r2SCAN meta-GGA gives N_O+H near the a-SiO$_2$/a-InGaZnO$_4$ interface (model 2) (1.5 Å into the amorphous InGaZnO4 from interface 1) (remark: one site in one model; an unsure charge correction; the passivant doesn't stay bonded at the defect; a nearby site is lower; a lower state of another sort isn't counted; includes a wider rearrangement of the stack; its depth differs with its charge; not checked against measurements) a hydrogen binding energy (positive when bound, relative to the free atom) for E$_F$ at the top of the valence band of amorphous InGaZnO$_4$ of 5.42 eV.